Task: estimate the r²SCAN+D3(BJ) result for Mo3VS8 (Imm2) (+3% shear strain between [100] and [001]).
Answer: mean distance to the nearest neighbour 2.366 Å, shortest distance from V to its first shell of neighbours 2.326 Å and longest distance from V to its first shell of neighbours 2.359 Å

Q: What does DFT (PBE) give for Hf₃ZrO₈ (Pmm2, No. 25)?
A: The volume is 11.3 Å³ per atom.

Experiment gives CoFe (Pm-3m) an ordered moment of 2.9 μB (for Fe, ordered alloy, neutron diffraction and magnetometer).
Q: What does DFT-LDA give for CoFe (R-3m)?
A: The density of states within about 0.2 eV of the Fermi level is 1.897 states/eV per atom, the mean Fermi velocity is 2.437 10⁵ m/s, the spin polarisation near the Fermi level is 15.94 % and the largest spin moment on one atom is 1.749 μB.

Task: estimate the PBE+U result for Li₂SnMn₃O₈ (Cc, No. 9).
Answer: net magnetic moment 0.00 μB per atom

Task: estimate the DFT (PBEsol) result for PtCu₅Sn₆ (C2/m, No. 12).
Answer: theoretical band gap 0.00 eV

Experimentally, unstrained CdS (sphalerite, F-43m) has a band gap of 2.42 eV (298 K).
Task: estimate the GLLB-SC result for CdS (P6₃mc, No. 186) ((101̄0) biaxial strain, ε = +1%).
Answer: theoretical band gap 2.29 eV

Q: What does DFT (PBE) give for Li₈HfO₆ (R3̄, No. 148)?
A: The theoretical band gap is 5.70 eV.

Task: estimate the r²SCAN0 result for ScInGa₂O₆ (P3m1, No. 156) (+1% (0001) biaxial strain, out-of-plane dimension fixed).
Answer: theoretical band gap 4.58 eV

Q: What does r²SCAN+D3(BJ)-ATM give for In₂PN (P4̄m2, No. 115)?
A: The formation energy is -0.08 eV per atom.

Q: What does PET-OMAD-S (machine-learned potential) give for TaNbAsP (Imm2, No. 44)?
A: The volume is 16.3 Å³ per atom.

Q: What does PET-OMat-S (machine-learned potential) give for TaWNb₂P₄ (Amm2, No. 38)?
A: The bulk modulus is 197 GPa.

Q: What does CHGNet 0.3.0 (machine-learned potential) give for SnGeO₄ (Pmn2₁, No. 31)?
A: The volume is 11.2 Å³ per atom.

Task: estimate the PBE+U result for EuMo₂Fe₁₀ (Immm, No. 71).
Answer: volume 13.5 Å³ per atom

Q: What does DFT-LDA give for TaVO₅ (Pm, No. 6) (external pressure of 3 GPa)?
A: The hole mass (harmonic mean over directions) is 1.777 m_e.

Q: What does DFT (PBE) give for TiTaMo₄ (Amm2, No. 38) (uniaxial [001] strain of +2.4%)?
A: The density of states within about 0.2 eV of the Fermi level is 0.661 states/eV per atom, the energy relative to the unstrained cell is 6.129 meV/atom and the uniaxial stress, positive in tension is 4.869 GPa.

Task: estimate the DFT (PBE) result for CdTi2GeO6 (R3).
Answer: hole mass (harmonic mean over directions) 3.044 m_e